Cl at the coincidence boundary between Ru (0001) and WC-prototype TaN (0001) terminated by N (areal solute density 1/1.01 nm⁻², commensurate 16:13 surface cells, θ = 13.9°, ε(TaN) = 2.2%, 2.2%) was studied in r²SCAN (remark: not checked against measurements; an idealized interface, with no sites tried inside the TaN; the fracture surfaces are metastable), where its free-surface segregation energy from a substitutional site in bulk Ru (negative if bound) (solute on the Ru fracture surface) equals -6.35 eV.

Zn in the Σ7 (0001) twist grain boundary of HCP Ru (1 solute atom per 1.33 nm²) was studied in r²SCAN (remark: not checked against measurements), where its free-surface segregation energy from a substitutional site in bulk Ru (negative if bound) (solute at its most stable site on either fracture surface) equals -1.35 eV.